{"compound": "triclinic Co1 Ni3 Ti4", "space_group": "P1̄", "system": "P1̄ atomic arrangement with 50% mixed pairs", "method": "DFT (LDA)", "density of electronic states g(E) within roughly 0.4 eV on either side of the Fermi level [states/eV per atom]": 0.893}
{"compound": "rhombohedral As1 Co3 O8", "space_group": "R3̄m", "system": "at 20 GPa", "method": "DFT-PBEsol", "density of electronic states g(E) within roughly 0.4 eV on either side of the Fermi level [states/eV per atom]": 0.660, "spin polarisation in the vicinity of the Fermi level [%]": -65.66, "largest local spin magnetic moment μ_spin [μB]": 0.535}
{"compound": "trigonal Nb1 Pt4 Se8 Te2", "space_group": "P3m1", "method": "DFT (LDA)", "density of electronic states g(E) within roughly 0.4 eV on either side of the Fermi level [states/eV per atom]": 0.402}
{"compound": "hexagonal ordered TaW₀.₅Mo₀.₅Se₄", "space_group": "P6̄m2", "method": "DFT (LDA)", "density of electronic states g(E) within roughly 0.4 eV on either side of the Fermi level [states/eV per atom]": 0.358}
{"compound": "CsRbF4", "space_group": "Cmmm", "method": "DFT-PBEsol", "density of electronic states g(E) within roughly 0.4 eV on either side of the Fermi level [states/eV per atom]": 0.636}
{"compound": "tetragonal Mo3 Ta1 W2", "space_group": "I4/mmm", "method": "DFT-PBEsol", "density of electronic states g(E) within roughly 0.4 eV on either side of the Fermi level [states/eV per atom]": 0.466, "arithmetic mean of the Voigt and Reuss shear moduli [GPa]": 131.5, "Young's modulus E in the Hill approximation [GPa]": 341.6, "single-crystal elastic constant C11 [GPa]": 452.7, "single-crystal elastic constant C12 [GPa]": 227.2, "single-crystal elastic constant C13 [GPa]": 174.0}
{"compound": "orthorhombic In6 La1 Ni3 Pt1", "space_group": "Amm2", "method": "DFT-HSE06", "density of electronic states g(E) within roughly 0.4 eV on either side of the Fermi level [states/eV per atom]": 0.341}
{"compound": "hexagonal Fe3 Ge2 La1", "space_group": "P6₃/mmc", "system": "spin polarisation off", "method": "DFT-PBEsol", "density of electronic states g(E) within roughly 0.4 eV on either side of the Fermi level [states/eV per atom]": 1.454, "E − E_FM (reference started ferromagnetic) [meV per Fe atom]": 291.7}